Compound & Symmetry & Case & Theory & Remark & Result & measured \\
\hline
IrHf$_2$NbO$_8$ & No. 35 & - & GGA-PBE & - & hole mass (harmonic mean over directions) 1.413 m_e & - \\
ZrGeO$_4$ & No. 11 & - & GGA-PBEsol & - & hole mass (harmonic mean over directions) 2.224 m_e & - \\
β-Si$_3$N$_4$ & - & - & GGA-PBEsol & - & hole mass (harmonic mean over directions) 1.017 m_e & - \\
cubic PbZrO$_3$ & No. 221 & - & TPSS & doubtful & hole mass (harmonic mean over directions) 1.581 m_e & - \\
InGa$_3$Al$_2$P$_6$ & No. 115 & - & PBE+D3(BJ) & - & hole mass (harmonic mean over directions) 0.265 m_e & - \\
rock salt CsBr & - & - & PBE+D3 & doubtful & hole mass (harmonic mean over directions) 1.708 m_e & - \\
Be2GaN2Cl & P-6m2 & - & MS2 & doubtful & hole mass (harmonic mean over directions) 0.763 m_e & - \\
cubic ZnIn2S4 & Fd-3m & - & GGA-PBE & - & hole mass (harmonic mean over directions) 0.913 m_e & - \\
PbGeSi2O8 & C2/m & - & r2SCAN meta-GGA & - & hole mass (harmonic mean over directions) 1.404 m_e & - \\
In$_2$GaAlO$_6$ & No. 187 & - & PBE+D3 & - & hole mass (harmonic mean over directions) 1.810 m_e & - \\
Ga$_2$Al$_2$P$_3$As & No. 38 & - & PBEsol+D3(BJ) & - & hole mass (harmonic mean over directions) 0.245 m_e & - \\
K$_2$CuAs & No. 63 & - & optB88-vdW & - & hole mass (harmonic mean over directions) 2.037 m_e & - \\
InBAl2As4 & Pm & -2.4% uniaxial strain along [100], other dimensions held & rev-vdW-DF2 & - & hole mass (harmonic mean over directions) 0.185 m_e & - \\
BiNbO$_4$ & No. 115 & - & GGA-PBE & - & hole mass (harmonic mean over directions) 0.773 m_e & - \\
ScIn$_2$BN$_4$ & No. 12 & - & GGA-PBEsol & doubtful & hole mass (harmonic mean over directions) 0.634 m_e & - \\
8H-ZnS & - & +2.4% biaxial strain in the (0001) plane, other dimensions held & GGA-PBEsol & - & hole mass (harmonic mean over directions) 0.358 m_e; energy relative to the unstrained cell 11.57 meV/atom; mean in-plane stress, positive in tension 4.068 GPa & unstrained ZnS (phase not stated): hole mass 0.58 m_e \\
hexagonal Y2O2S & P-3m1 & -1% biaxial strain in the (11-20) plane & GGA-PBEsol & - & hole mass (harmonic mean over directions) 0.975 m_e & - \\
fluorite-type MgF2 & Fm-3m & - & GLLB-SC & - & hole mass (harmonic mean over directions) 2.300 m_e & - \\
Cs$_2$Pb$_2$ClBr$_5$ & No. 42 & -2.4% biaxial strain in the (010) plane & DFT-LDA & - & hole mass (harmonic mean over directions) 0.220 m_e; energy relative to the unstrained cell 6.805 meV/atom; mean in-plane stress, positive in tension -1.345 GPa & - \\
InAl$_5$P$_6$ & No. 8 & - & GGA-PBE & - & hole mass (harmonic mean over directions) 0.334 m_e & - \\
PbSrZr2O6 & Fm-3m & - & DFT-LDA & doubtful & hole mass (harmonic mean over directions) 1.443 m_e & - \\
As$_2$SiO$_5$ & No. 36 & - & DFT-LDA & - & hole mass (harmonic mean over directions) 1.354 m_e & - \\
Y$_2$TaNbO$_8$ & No. 3 & +1.5% uniaxial strain along [010] & GGA-PBE & - & hole mass (harmonic mean over directions) 1.984 m_e; energy relative to the unstrained cell 0.876 meV/atom; uniaxial stress, positive in tension 1.675 GPa & - \\
Cd5HgS6 & P3m1 & - & GGA-PBEsol & - & hole mass (harmonic mean over directions) 0.283 m_e & - \\